Sr2RuNbO6 [I4/m] by r2SCAN meta-GGA => interband ε2 at 3 eV 6.2, interband ε2 at 5 eV 3.5